Calculated properties

compound & space group & method & mean interlayer d-spacing [Å] \\
\hline
VPt$_3$S$_2$Se$_6$ & Pm & rVV10 & 5.328 \\